Computed values

crystal	symmetry	system	theory	direction-averaged phonon thermal conductivity of the isotopically pure crystal at 450 K from the Boltzmann transport equation with r2SCAN [W/(m·K)]	four-phonon (4ph) share of scattering among the phonons responsible for heat transport at 450 K from the Peierls–Boltzmann equation in r2SCAN [%]	phonon MFP at 50% of cumulative κ<sub>L</sub> at 450 K from the Boltzmann transport equation with r2SCAN [nm]
Ga<sub>2</sub>Si<sub>2</sub>O<sub>7</sub>	C2/c	temperature: 450, grain: 33	DFT-r2SCAN	7.97	10.9	66.7